Simulation summary

We ran r2SCAN+rVV10//rev-vdW-DF2 on the reaction Ru(tmm)(CO)3(g) + 11 O3(g) → Ru(s) + 7 CO2(g) + 3 H2(g) + 11 O2(g) (tmm: trimethylenemethane) (remark: this method missed its lab check, putting depositions too far uphill) and found that its ZPE-uncorrected reaction energy (electronic energies only) is -42.45 eV, its Gibbs free energy change at 200 °C for gaseous reactants and products each at 1 bar is -48.37 eV, its Gibbs free energy change at 300 °C for gaseous reactants and products each at 1 bar is -49.55 eV and its Gibbs free energy change at 400 °C for gaseous reactants and products each at 1 bar is -50.70 eV.

We ran RPBE//rev-vdW-DF2 on the reaction Ir(C2H4)2(acac)(g) + 47/4 O2(g) → Ir(s) + 9 CO2(g) + 15/2 H2O(g) (acac: acetylacetonate) (remark: this method missed its lab check, putting depositions too far uphill) and found that its ZPE-uncorrected reaction energy (electronic energies only) is -48.98 eV, its Gibbs free energy change at 200 °C for gaseous reactants and products each at 1 bar is -51.00 eV, its Gibbs free energy change at 300 °C for gaseous reactants and products each at 1 bar is -51.46 eV and its Gibbs free energy change at 400 °C for gaseous reactants and products each at 1 bar is -51.93 eV.

We ran rev-vdW-DF2 on the reaction MoO2(acac)2(g) + 3 H2O(g) → Mo(s) + 1/2 C2H4(g) + 9 HCHO(g) (acac: acetylacetonate) (remark: this method missed its lab check, putting depositions too far uphill) and found that its ZPE-uncorrected reaction energy (electronic energies only) is 11.94 eV, its Gibbs free energy change at 200 °C for gaseous reactants and products each at 1 bar is 6.81 eV, its Gibbs free energy change at 300 °C for gaseous reactants and products each at 1 bar is 5.90 eV and its Gibbs free energy change at 400 °C for gaseous reactants and products each at 1 bar is 5.01 eV.

When the reaction 1/2 [RhCl(CO)2]2(g) + 1/3 H2(g) → Rh(s) + 2 CO(g) + 2/3 HCl(g) + 1/3 Cl(g) is calculated with RPBE//rev-vdW-DF2 (remark: this method missed its lab check, putting depositions too far uphill), the ZPE-uncorrected reaction energy (electronic energies only) is 2.40 eV, the Gibbs free energy change at 200 °C for gaseous reactants and products each at 1 bar is 0.86 eV, the Gibbs free energy change at 300 °C for gaseous reactants and products each at 1 bar is 0.57 eV and the Gibbs free energy change at 400 °C for gaseous reactants and products each at 1 bar is 0.28 eV.

When the reaction Ru(acac)2(CO)2(g) + 4 [AlH(CH3)2]2(g) → RuAl6(s) + 2 Al(acac)(CH3)2(g) + 2 CO(g) + 4 H2(g) + 12 CH3(g) (acac: acetylacetonate) is calculated with rev-vdW-DF2 (remark: this method missed its lab check, putting depositions too far uphill), the ZPE-uncorrected reaction energy (electronic energies only) is 19.60 eV, the Gibbs free energy change at 200 °C for gaseous reactants and products each at 1 bar is 8.53 eV, the Gibbs free energy change at 300 °C for gaseous reactants and products each at 1 bar is 6.53 eV and the Gibbs free energy change at 400 °C for gaseous reactants and products each at 1 bar is 4.53 eV.

When the reaction Ta(CH3O)5(g) + 4 SiH3Cl(g) → TaSi2(s) + 2 SiCl2(g) + 5 CO(g) + 27/2 H2(g) is calculated with rev-vdW-DF2 (remark: this method missed its lab check, putting depositions too far uphill), the ZPE-uncorrected reaction energy (electronic energies only) is 12.58 eV, the Gibbs free energy change at 200 °C for gaseous reactants and products each at 1 bar is 1.14 eV, the Gibbs free energy change at 300 °C for gaseous reactants and products each at 1 bar is -0.79 eV and the Gibbs free energy change at 400 °C for gaseous reactants and products each at 1 bar is -2.75 eV.

When the reaction 23/2 NiAl(s) + Ni(iPr-dad)2(g) → 5/2 Ni5Al3(s) + 4 AlN(s) + 8 C(s) + 8 CH4(g) (iPr-dad: 1,4-diisopropyl-1,4-diazabutadiene) is calculated with RPBE//rev-vdW-DF2 (remark: this method missed its lab check, putting depositions too far uphill), the ZPE-uncorrected reaction energy (electronic energies only) is -11.98 eV, the Gibbs free energy change at 200 °C for gaseous reactants and products each at 1 bar is -16.54 eV, the Gibbs free energy change at 300 °C for gaseous reactants and products each at 1 bar is -17.35 eV and the Gibbs free energy change at 400 °C for gaseous reactants and products each at 1 bar is -18.14 eV.

When the reaction 3 MoCl5(g) + 6 SiH3CH3(g) → Mo3Si(s) + 5 SiCl3CH3(g) + 17/2 H2(g) + CH4(g) is calculated with RPBE//rev-vdW-DF2 (remark: this method missed its lab check, putting depositions too far uphill), the ZPE-uncorrected reaction energy (electronic energies only) is -11.53 eV, the Gibbs free energy change at 200 °C for gaseous reactants and products each at 1 bar is -13.93 eV, the Gibbs free energy change at 300 °C for gaseous reactants and products each at 1 bar is -14.38 eV and the Gibbs free energy change at 400 °C for gaseous reactants and products each at 1 bar is -14.85 eV.

We ran r2SCAN+rVV10//rev-vdW-DF2 on the reaction 2 CoCp2(g) + 9 AlH3(N(CH3)3)(g) → Co2Al9(s) + 9 N(CH3)3(g) + 10 C2H4(g) + 7/2 H2(g) (remark: this method missed its lab check, putting depositions too far uphill) and found that its ZPE-uncorrected reaction energy (electronic energies only) is -4.30 eV, its Gibbs free energy change at 200 °C for gaseous reactants and products each at 1 bar is -11.05 eV, its Gibbs free energy change at 300 °C for gaseous reactants and products each at 1 bar is -12.64 eV and its Gibbs free energy change at 400 °C for gaseous reactants and products each at 1 bar is -14.20 eV.

We ran r2SCAN+rVV10//rev-vdW-DF2 on the decomposition reaction WCl6(g) → W(s) + 3Cl2(g) (remark: this method missed its lab check, putting depositions too far uphill) and found that its ZPE-uncorrected reaction energy (electronic energies only) is 6.91 eV, its Gibbs free energy change at 200 °C for gaseous reactants and products each at 1 bar is 5.48 eV, its Gibbs free energy change at 300 °C for gaseous reactants and products each at 1 bar is 5.20 eV and its Gibbs free energy change at 400 °C for gaseous reactants and products each at 1 bar is 4.93 eV.

When the reaction Ti(N(CH3)2)4(g) + 2 SiH3N(CH3)2(g) → TiSi2(s) + 6 CH3NCH2(g) + 6 H2(g) is calculated with r2SCAN+rVV10//rev-vdW-DF2 (remark: this method missed its lab check, putting depositions too far uphill), the ZPE-uncorrected reaction energy (electronic energies only) is 8.52 eV, the Gibbs free energy change at 200 °C for gaseous reactants and products each at 1 bar is 1.73 eV, the Gibbs free energy change at 300 °C for gaseous reactants and products each at 1 bar is 0.56 eV and the Gibbs free energy change at 400 °C for gaseous reactants and products each at 1 bar is -0.63 eV.

When the reaction 3/2 [Al(N(CH3)2)3]2(g) + Ni(CH2CHCH2)2(g) + 5/2 H2(g) → NiAl(s) + 2 Al(CH2CHCH2)(N(CH3)2)2(g) + 5 HN(CH3)2(g) is calculated with r2SCAN+rVV10//rev-vdW-DF2 (remark: this method missed its lab check, putting depositions too far uphill), the ZPE-uncorrected reaction energy (electronic energies only) is 2.30 eV, the Gibbs free energy change at 200 °C for gaseous reactants and products each at 1 bar is 0.11 eV, the Gibbs free energy change at 300 °C for gaseous reactants and products each at 1 bar is -0.42 eV and the Gibbs free energy change at 400 °C for gaseous reactants and products each at 1 bar is -0.93 eV.

We ran rev-vdW-DF2 on the reaction Ru(acac)3(g) + Al(CH3)3(g) → RuAl(s) + Hacac(g) + 3/2 CH3CCC(CH3)O(g) + CH3CHO(g) + 3/2 CO(g) + 1/2 H2(g) + 2 CH4(g) (Hacac: acetylacetone (enol), acac: acetylacetonate) (remark: this method missed its lab check, putting depositions too far uphill) and found that its ZPE-uncorrected reaction energy (electronic energies only) is 2.84 eV, its Gibbs free energy change at 200 °C for gaseous reactants and products each at 1 bar is -1.68 eV, its Gibbs free energy change at 300 °C for gaseous reactants and products each at 1 bar is -2.53 eV and its Gibbs free energy change at 400 °C for gaseous reactants and products each at 1 bar is -3.37 eV.

When the reaction Ni(PF3)4(g) + SiHCl3(g) + H2(g) → NiSi(s) + 4 PF3(g) + 3 HCl(g) is calculated with optB88-vdW//rev-vdW-DF2 (remark: this method missed its lab check, putting depositions too far uphill), the ZPE-uncorrected reaction energy (electronic energies only) is 3.36 eV, the Gibbs free energy change at 200 °C for gaseous reactants and products each at 1 bar is 0.19 eV, the Gibbs free energy change at 300 °C for gaseous reactants and products each at 1 bar is -0.41 eV and the Gibbs free energy change at 400 °C for gaseous reactants and products each at 1 bar is -1.01 eV.

When the net deposition reaction MoBr4 (g) + 8 SiH2I2 (g) -> MoSi2 (s) + 4 SiI4 (g) + 2 SiBr2 (g) + 8 H2 (g) is calculated with optB88-vdW//rev-vdW-DF2 (remark: this method missed its lab check, putting depositions too far uphill), the ZPE-uncorrected reaction energy (electronic energies only) is -0.77 eV, the Gibbs free energy change at 200 °C for gaseous reactants and products each at 1 bar is -3.05 eV, the Gibbs free energy change at 300 °C for gaseous reactants and products each at 1 bar is -3.46 eV and the Gibbs free energy change at 400 °C for gaseous reactants and products each at 1 bar is -3.88 eV.

We ran rev-vdW-DF2 on the reaction 34 TiAl(s) + Ti(C6H6)2(g) → 17 TiAl2(s) + 6 TiH2(s) + 12 TiC(s) (remark: this method missed its lab check, putting depositions too far uphill) and found that its ZPE-uncorrected reaction energy (electronic energies only) is -26.85 eV, its Gibbs free energy change at 200 °C for gaseous reactants and products each at 1 bar is -25.67 eV, its Gibbs free energy change at 300 °C for gaseous reactants and products each at 1 bar is -25.19 eV and its Gibbs free energy change at 400 °C for gaseous reactants and products each at 1 bar is -24.73 eV.

When the reaction CoH(PF3)4(g) + 2 SiH4(g) → CoSi2(s) + 4 PF3(g) + 9/2 H2(g) is calculated with RPBE//rev-vdW-DF2 (remark: this method missed its lab check, putting depositions too far uphill), the ZPE-uncorrected reaction energy (electronic energies only) is 0.18 eV, the Gibbs free energy change at 200 °C for gaseous reactants and products each at 1 bar is -3.76 eV, the Gibbs free energy change at 300 °C for gaseous reactants and products each at 1 bar is -4.49 eV and the Gibbs free energy change at 400 °C for gaseous reactants and products each at 1 bar is -5.23 eV.

We ran rev-vdW-DF2 on the reaction 2 TiI4(g) + SiCl4(g) + 4 H2(g) → TiSi(s) + TiCl4(g) + 8 HI(g) (remark: this method missed its lab check, putting depositions too far uphill) and found that its ZPE-uncorrected reaction energy (electronic energies only) is 5.58 eV, its Gibbs free energy change at 200 °C for gaseous reactants and products each at 1 bar is 3.86 eV, its Gibbs free energy change at 300 °C for gaseous reactants and products each at 1 bar is 3.55 eV and its Gibbs free energy change at 400 °C for gaseous reactants and products each at 1 bar is 3.25 eV.

We ran r2SCAN+rVV10//rev-vdW-DF2 on the reaction Ti(N(CH3)2)2Cl2(g) + 7 AlH3(N(CH3)3)(g) → Al3Ti(s) + 2 AlH2(N(CH3)2)(g) + 2 AlH2Cl(g) + 7 N(CH3)3(g) + 13/2 H2(g) (remark: this method missed its lab check, putting depositions too far uphill) and found that its ZPE-uncorrected reaction energy (electronic energies only) is 3.45 eV, its Gibbs free energy change at 200 °C for gaseous reactants and products each at 1 bar is -2.88 eV, its Gibbs free energy change at 300 °C for gaseous reactants and products each at 1 bar is -4.07 eV and its Gibbs free energy change at 400 °C for gaseous reactants and products each at 1 bar is -5.27 eV.

We ran r2SCAN+rVV10//rev-vdW-DF2 on the reaction IrH(PF3)4(g) → 1/3 Ir2P(s) + 1/3 Ir(s) + 11/3 PF3(g) + HF(g) (remark: this method missed its lab check, putting depositions too far uphill) and found that its ZPE-uncorrected reaction energy (electronic energies only) is 3.01 eV, its Gibbs free energy change at 200 °C for gaseous reactants and products each at 1 bar is 0.07 eV, its Gibbs free energy change at 300 °C for gaseous reactants and products each at 1 bar is -0.49 eV and its Gibbs free energy change at 400 °C for gaseous reactants and products each at 1 bar is -1.05 eV.

When the reaction W(C6H6)2(gas) + 2/3 Si3H8(gas) ⟶ WSi2(solid) + 2 C6H6(gas) + 8/3 H2(gas) is calculated with r2SCAN+rVV10//rev-vdW-DF2 (remark: this method missed its lab check, putting depositions too far uphill), the ZPE-uncorrected reaction energy (electronic energies only) is -4.08 eV, the Gibbs free energy change at 200 °C for gaseous reactants and products each at 1 bar is -5.75 eV, the Gibbs free energy change at 300 °C for gaseous reactants and products each at 1 bar is -6.08 eV and the Gibbs free energy change at 400 °C for gaseous reactants and products each at 1 bar is -6.41 eV.

When the reaction Ru(acac)2(CO)2(g) + SiCl4(g) + 9 H2(g) → RuSi(s) + 5 C2H4(g) + 2 CO(g) + 4 HCl(g) + 4 H2O(g) (acac: acetylacetonate) is calculated with r2SCAN+rVV10//rev-vdW-DF2 (remark: this method missed its lab check, putting depositions too far uphill), the ZPE-uncorrected reaction energy (electronic energies only) is 4.84 eV, the Gibbs free energy change at 200 °C for gaseous reactants and products each at 1 bar is 1.59 eV, the Gibbs free energy change at 300 °C for gaseous reactants and products each at 1 bar is 0.77 eV and the Gibbs free energy change at 400 °C for gaseous reactants and products each at 1 bar is -0.02 eV.

When the reaction Co(acac)3(g) + AlH3(N(CH3)3)(g) → CoAl(s) + 11/2 C2H4(g) + HCN(g) + 6 CO(g) + 5 H2(g) (acac: acetylacetonate) is calculated with rev-vdW-DF2 (remark: this method missed its lab check, putting depositions too far uphill), the ZPE-uncorrected reaction energy (electronic energies only) is 12.89 eV, the Gibbs free energy change at 200 °C for gaseous reactants and products each at 1 bar is 0.04 eV, the Gibbs free energy change at 300 °C for gaseous reactants and products each at 1 bar is -2.27 eV and the Gibbs free energy change at 400 °C for gaseous reactants and products each at 1 bar is -4.58 eV.

When the reaction Ni(EtCp)2(g) + 2 SiH4(g) → NiSi2(s) + 2 cyclo[C(CCH2)CHCHCHCH](g) + 7 H2(g) is calculated with optB88-vdW//rev-vdW-DF2 (remark: this method missed its lab check, putting depositions too far uphill), the ZPE-uncorrected reaction energy (electronic energies only) is 4.00 eV, the Gibbs free energy change at 200 °C for gaseous reactants and products each at 1 bar is -0.46 eV, the Gibbs free energy change at 300 °C for gaseous reactants and products each at 1 bar is -1.21 eV and the Gibbs free energy change at 400 °C for gaseous reactants and products each at 1 bar is -1.97 eV.

We ran rev-vdW-DF2 on the reaction ScCp2Cl(g) + 4 Al(C2H5)3(g) → Al3Sc(s) + AlCl(g) + 2 CpH(g) + 12 C2H4(g) + 5 H2(g) (remark: this method missed its lab check, putting depositions too far uphill) and found that its ZPE-uncorrected reaction energy (electronic energies only) is 13.45 eV, its Gibbs free energy change at 200 °C for gaseous reactants and products each at 1 bar is 2.48 eV, its Gibbs free energy change at 300 °C for gaseous reactants and products each at 1 bar is 0.53 eV and its Gibbs free energy change at 400 °C for gaseous reactants and products each at 1 bar is -1.39 eV.

We ran r2SCAN+rVV10//rev-vdW-DF2 on the reaction 23 TiAl(s) + AlH3(N(CH3)3)(g) → 12 TiAl2(s) + Ti2N(s) + 6 TiH2(s) + 3 TiC(s) (remark: this method missed its lab check, putting depositions too far uphill) and found that its ZPE-uncorrected reaction energy (electronic energies only) is -15.83 eV, its Gibbs free energy change at 200 °C for gaseous reactants and products each at 1 bar is -14.61 eV, its Gibbs free energy change at 300 °C for gaseous reactants and products each at 1 bar is -14.22 eV and its Gibbs free energy change at 400 °C for gaseous reactants and products each at 1 bar is -13.84 eV.

We ran optB88-vdW//rev-vdW-DF2 on the reaction 2 CuAl2(s) + Al(CH3)2Cl(g) → 2/3 Al4C3(s) + 1/3 AlCl3(s) + 2 CuAl(s) + 3 H2(g) (remark: this method missed its lab check, putting depositions too far uphill) and found that its ZPE-uncorrected reaction energy (electronic energies only) is -0.62 eV, its Gibbs free energy change at 200 °C for gaseous reactants and products each at 1 bar is -1.61 eV, its Gibbs free energy change at 300 °C for gaseous reactants and products each at 1 bar is -1.71 eV and its Gibbs free energy change at 400 °C for gaseous reactants and products each at 1 bar is -1.81 eV.

We ran optB88-vdW//rev-vdW-DF2 on the reaction 1/2 [CoCl2]2(g) + 3 Si2Cl6(g) → CoSi(s) + 5 SiCl4(g) (remark: this method missed its lab check, putting depositions too far uphill) and found that its ZPE-uncorrected reaction energy (electronic energies only) is -3.24 eV, its Gibbs free energy change at 200 °C for gaseous reactants and products each at 1 bar is -3.80 eV, its Gibbs free energy change at 300 °C for gaseous reactants and products each at 1 bar is -3.89 eV and its Gibbs free energy change at 400 °C for gaseous reactants and products each at 1 bar is -3.98 eV.

We ran optB88-vdW//rev-vdW-DF2 on the reaction 2 Ni(CH2CHCH2)Cp(g) + SiH2Cl2(g) → Ni2Si(s) + 2 CpH(g) + 2 CH2CCH2(g) + 2 HCl(g) (remark: this method missed its lab check, putting depositions too far uphill) and found that its ZPE-uncorrected reaction energy (electronic energies only) is 1.69 eV, its Gibbs free energy change at 200 °C for gaseous reactants and products each at 1 bar is -0.66 eV, its Gibbs free energy change at 300 °C for gaseous reactants and products each at 1 bar is -1.11 eV and its Gibbs free energy change at 400 °C for gaseous reactants and products each at 1 bar is -1.55 eV.